Simulation summary

According to r2SCAN+rVV10, a lone Al adatom on an octahedrally coordinated (1T) HfS$_{2}$ monolayer (without surface reaction) (remark: this method missed its lab check) has an E$_{b}$ = E$_{slab}$ + E$_{atom}$ − E$_{slab}$+atom of 2.38 eV.
According to PBEsol, a lone zinc adatom on monolayer MoSe$_{2}$ (without surface reaction) (remark: the same calculation in r2SCAN+rVV10 missed its lab check) has an E$_{b}$ = E$_{slab}$ + E$_{atom}$ − E$_{slab}$+atom of 0.17 eV.